Computed values

compound; system; theory; remark; result
gaseous Mo(iPrCp)H; name: hydrido(isopropylcyclopentadienyl)molybdenum; ωB97M-V without VV10//ωB97X-D3(BJ); a ground state's spin is unsure; total dipole moment 3.11 D
amorphous InGaZnO_x (In/Ga/Zn molar ratio 2/1/2); "O atom (bonded to 1 Ga and 2 Zn; 3.53 Å from the defect) at an O vacancy (charge 0; the missing O was bonded to 1 In, 1 Ga and 2 Zn; nearest metals Zn at 1.5 Å, Ga at 1.7 Å, In at 1.9 Å, Zn at 2.6 Å and Zn at 3.6 Å)"; LAK on r2SCAN geometries; "such values missed their lab check; a learned potential made the glass"; oxygen-17 quadrupolar coupling C_Q 4.04 MHz